Computed values

TASK run on oxygen vacancy (V_O) close to the interface between amorphous Al2O3 and amorphous InGa3Zn2O8, at a depth of 5.0 Å in amorphous InGa3Zn2O8 from interface 2, with 2 Ga and 2 Zn nearest neighbors (remark: one site in one model; a metastable level in HSE06; the glass itself may hold the carrier; not converged with the cell's size; a lower structure may be missing; the same calculation in HSE06 missed its lab check) finished: transition level above valence band of amorphous InGa3Zn2O8 (+2/+1) = 2.26 eV
HISS run on substitutional N on an O site with added H near the amorphous HfO2/amorphous InGa3Zn2O8 interface, distance from interface 1 into the amorphous InGa3Zn2O8: 6.4 Å (remark: one site in one model; a metastable level in HSE06; the passivant doesn't stay bonded at the defect; includes a wider rearrangement of the stack; its depth differs with its charge; the same calculation in HSE06 missed its lab check) finished: transition level above valence band of amorphous InGa3Zn2O8 (+2/+1) = 2.19 eV